DFT results

Ga$_{3}$GeIn$_{2}$ (space group Pm); DFT-HSE06; volume per atom 21.4 A^3/atom
LaS$_{4}$Tl$_{2}$Y (space group P2/m), +2.4% biaxial strain in the (001) plane; DFT-r2SCAN; static dielectric constant κ 25.9
AgGe$_{2}$P$_{3}$ (space group Cm); AM05; electronic density of states near the Fermi level (within about 0.4 eV) 0.148 states/eV per atom
Rb2PdF2Br2 (space group Pmm2); DFT-r2SCAN; ΔE$_{f}$ -1.90 eV/atom
HgSTeZn (space group R3m); DFT-PBEsol; ΔE$_{f}$ -0.31 eV/atom
Ba5RaAs3I3 (space group Cm); DFT-PBEsol; ΔE$_{f}$ -1.54 eV/atom
Cu$_{2}$LaZn$_{2}$ (space group I4/mmm); PET-OMAD-S (machine-learned potential); ΔE$_{f}$ -0.14 eV/atom
Ca2PdH4 (space group I4/mmm); DFT (LDA); computed electronic band gap 0.37 eV
As$_{3}$In$_{4}$N (space group P3m1), at 4.5 GPa; HISS; electronic density of states near the Fermi level (within about 0.2 eV) 0.030 states/eV per atom
Mg$_{2}$N$_{2}$Zn (space group I4/mmm), at 8 GPa; LC-ωPBE; computed direct gap E$_{g}$,dir 6.192 eV
RuCu8 (space group I4/mmm); GFN1-xTB (tight binding) (remark: without LO-TO splitting); top zone-centre optical mode 146 1/cm
LaRu$_{3}$Ta$_{2}$ (space group P4/mmm); DFT-PBEsol; volume per atom 17.5 A^3/atom